First-principles data

Compound  Symmetry  Functional  Mass density [g/cm³]  Mean distance to the closest neighbouring atom [angstrom]  Lattice constant a [angstrom]  Mean Au-site bond distance (CN = 8) [angstrom]
LiAuGa2  Fm-3m  PBEsol  9.066  2.733  6.313  2.733